Within binary-encounter-Bethe (BEB) theory on Hartree-Fock orbitals with an ωB97M-V threshold, gaseous W(CO)(PH3) (name: carbonyl(phosphine)tungsten) (remark: not checked against measurements; Hartree-Fock's electronic state may differ from DFT's) is found to have a total EI cross section (8 eV) of 0.360 Å², a total EI cross section (10 eV) of 1.48 Å², a total EI cross section (12 eV) of 2.68 Å², a total EI cross section (15 eV) of 4.36 Å², a total EI cross section (20 eV) of 7.41 Å² and a total EI cross section (30 eV) of 11.3 Å².
Within binary-encounter-Bethe (BEB) theory on Hartree-Fock orbitals with an ωB97M-V threshold, gaseous SiH(OMe)2 (name: hydridodimethoxosilicon) (remark: not checked against measurements) is found to have a total EI cross section (8 eV) of 0.0618 Å², a total EI cross section (10 eV) of 0.363 Å², a total EI cross section (12 eV) of 0.627 Å², a total EI cross section (15 eV) of 1.44 Å², a total EI cross section (20 eV) of 3.59 Å² and a total EI cross section (30 eV) of 7.32 Å².
Within binary-encounter-Bethe (BEB) theory on Hartree-Fock orbitals with an ωB97M-V threshold, gaseous Ru(C2H4)(CO) (name: carbonyl(ethylene)ruthenium) (remark: not checked against measurements; Hartree-Fock's electronic state may differ from DFT's; a ground state's spin is unsure) is found to have a total EI cross section (8 eV) of 0.199 Å², a total EI cross section (10 eV) of 0.764 Å², a total EI cross section (12 eV) of 1.86 Å², a total EI cross section (15 eV) of 3.55 Å², a total EI cross section (20 eV) of 6.44 Å² and a total EI cross section (30 eV) of 10.7 Å².
gaseous SiH2(NHMe2) (name: (dimethylamine)dihydridosilicon) was studied in binary-encounter-Bethe (BEB) theory on Hartree-Fock orbitals with an ωB97M-V threshold (remark: not checked against measurements), where its total EI cross section (8 eV) equals 0.283 Å², its total EI cross section (10 eV) equals 1.21 Å², its total EI cross section (12 eV) equals 2.09 Å², its total EI cross section (15 eV) equals 3.50 Å², its total EI cross section (20 eV) equals 6.07 Å² and its total EI cross section (30 eV) equals 9.79 Å².
gaseous Fe(CO)2 (name: dicarbonyliron) was studied in binary-encounter-Bethe (BEB) theory on Hartree-Fock orbitals with an ωB97M-V threshold (remark: not checked against measurements; Hartree-Fock's electronic state may differ from DFT's), where its total EI cross section (8 eV) equals 0.232 Å², its total EI cross section (10 eV) equals 0.650 Å², its total EI cross section (12 eV) equals 1.04 Å², its total EI cross section (15 eV) equals 1.53 Å², its total EI cross section (20 eV) equals 2.80 Å² and its total EI cross section (30 eV) equals 5.30 Å².
Within binary-encounter-Bethe (BEB) theory on Hartree-Fock orbitals with an ωB97M-V threshold, gaseous TiCl(OMe) (name: chloro(methoxo)titanium) (remark: not checked against measurements; Hartree-Fock's electronic state may differ from DFT's) is found to have a total EI cross section (8 eV) of 0.0526 Å², a total EI cross section (10 eV) of 0.239 Å², a total EI cross section (12 eV) of 0.440 Å², a total EI cross section (15 eV) of 1.83 Å², a total EI cross section (20 eV) of 4.23 Å² and a total EI cross section (30 eV) of 7.58 Å².
Within binary-encounter-Bethe (BEB) theory on Hartree-Fock orbitals with an ωB97M-V threshold, gaseous Mo(EtCp)H2 (name: (ethylcyclopentadienyl)dihydridomolybdenum) (remark: not checked against measurements; Hartree-Fock's electronic state may differ from DFT's) is found to have a total EI cross section (8 eV) of 0.0547 Å², a total EI cross section (10 eV) of 0.480 Å², a total EI cross section (12 eV) of 1.61 Å², a total EI cross section (15 eV) of 3.87 Å², a total EI cross section (20 eV) of 8.40 Å² and a total EI cross section (30 eV) of 14.9 Å².
Within binary-encounter-Bethe (BEB) theory on Hartree-Fock orbitals with an ωB97M-V threshold, gaseous Rh(OMe) (name: methoxorhodium) (remark: not checked against measurements; Hartree-Fock's electronic state may differ from DFT's) is found to have a total EI cross section (8 eV) of 0.00213 Å², a total EI cross section (10 eV) of 0.205 Å², a total EI cross section (12 eV) of 0.813 Å², a total EI cross section (15 eV) of 2.05 Å², a total EI cross section (20 eV) of 4.32 Å² and a total EI cross section (30 eV) of 7.41 Å².
gaseous Ga(OiPr)2 (name: diisopropoxogallium) was studied in binary-encounter-Bethe (BEB) theory on Hartree-Fock orbitals with an ωB97M-V threshold (remark: not checked against measurements), where its total EI cross section (8 eV) equals 0.0139 Å², its total EI cross section (10 eV) equals 0.230 Å², its total EI cross section (12 eV) equals 0.526 Å², its total EI cross section (15 eV) equals 1.93 Å², its total EI cross section (20 eV) equals 6.24 Å² and its total EI cross section (30 eV) equals 13.1 Å².
Within binary-encounter-Bethe (BEB) theory on Hartree-Fock orbitals with an ωB97M-V threshold, gaseous AlMe(iBu) (name: isobutyl(methyl)aluminium) (remark: not checked against measurements) is found to have a total EI cross section (8 eV) of 0.391 Å², a total EI cross section (10 eV) of 0.906 Å², a total EI cross section (12 eV) of 1.54 Å², a total EI cross section (15 eV) of 3.22 Å², a total EI cross section (20 eV) of 7.21 Å² and a total EI cross section (30 eV) of 12.7 Å².
gaseous iPrCp (name: isopropylcyclopentadienyl radical) was studied in binary-encounter-Bethe (BEB) theory on Hartree-Fock orbitals with an ωB97M-V threshold (remark: not checked against measurements; its ionization threshold is unsure), where its total EI cross section (8 eV) equals 0.0179 Å², its total EI cross section (10 eV) equals 0.499 Å², its total EI cross section (12 eV) equals 1.10 Å², its total EI cross section (15 eV) equals 2.56 Å², its total EI cross section (20 eV) equals 6.37 Å² and its total EI cross section (30 eV) equals 12.3 Å².
Within binary-encounter-Bethe (BEB) theory on Hartree-Fock orbitals with an ωB97M-V threshold, gaseous YS (name: yttrium monosulfide) (remark: not checked against measurements; Hartree-Fock's electronic state may differ from DFT's) is found to have a total EI cross section (8 eV) of 0.707 Å², a total EI cross section (10 eV) of 2.27 Å², a total EI cross section (12 eV) of 4.20 Å², a total EI cross section (15 eV) of 6.44 Å², a total EI cross section (20 eV) of 8.73 Å² and a total EI cross section (30 eV) of 10.7 Å².
Within binary-encounter-Bethe (BEB) theory on Hartree-Fock orbitals with an ωB97M-V threshold, gaseous As(OEt)2 (name: diethoxoarsenic) (remark: not checked against measurements) is found to have a total EI cross section (8 eV) of 0.0564 Å², a total EI cross section (10 eV) of 0.359 Å², a total EI cross section (12 eV) of 0.681 Å², a total EI cross section (15 eV) of 1.88 Å², a total EI cross section (20 eV) of 5.25 Å² and a total EI cross section (30 eV) of 10.7 Å².
gaseous RuI(CO)4 (name: tetracarbonyliodoruthenium) was studied in binary-encounter-Bethe (BEB) theory on Hartree-Fock orbitals with an ωB97M-V threshold (remark: not checked against measurements; Hartree-Fock's electronic state may differ from DFT's), where its total EI cross section (8 eV) equals 0.0349 Å², its total EI cross section (10 eV) equals 0.583 Å², its total EI cross section (12 eV) equals 1.82 Å², its total EI cross section (15 eV) equals 3.87 Å², its total EI cross section (20 eV) equals 6.94 Å² and its total EI cross section (30 eV) equals 12.7 Å².
gaseous AlEtCl (name: chloro(ethyl)aluminium) was studied in binary-encounter-Bethe (BEB) theory on Hartree-Fock orbitals with an ωB97M-V threshold (remark: not checked against measurements), where its total EI cross section (8 eV) equals 0.0926 Å², its total EI cross section (10 eV) equals 0.486 Å², its total EI cross section (12 eV) equals 0.900 Å², its total EI cross section (15 eV) equals 2.29 Å², its total EI cross section (20 eV) equals 5.22 Å² and its total EI cross section (30 eV) equals 8.98 Å².
gaseous Ru(Me-amd) (name: (N,N'-dimethylacetamidinato)ruthenium) was studied in binary-encounter-Bethe (BEB) theory on Hartree-Fock orbitals with an ωB97M-V threshold (remark: not checked against measurements; its ionization threshold is unsure; Hartree-Fock's electronic state may differ from DFT's; a ground state's spin is unsure), where its total EI cross section (8 eV) equals 0.502 Å², its total EI cross section (10 eV) equals 1.52 Å², its total EI cross section (12 eV) equals 2.76 Å², its total EI cross section (15 eV) equals 5.00 Å², its total EI cross section (20 eV) equals 9.46 Å² and its total EI cross section (30 eV) equals 15.7 Å².